Computed values

## Sr6TeS4Se (C2/m)
BEEF-vdW results
remark: doubtful: it includes the strain energy of another functional's geometry
energy of mixing ΔE_mix (reference states: Sr6S5Se and Sr6Te5Se, both in space group C2/m): 27.44 meV per atom

## tetragonal HfTa4Si3 (I4/mcm)
TM results
remark: doubtful: it includes the strain energy of another functional's geometry
formation energy from the elements: -0.7 eV/atom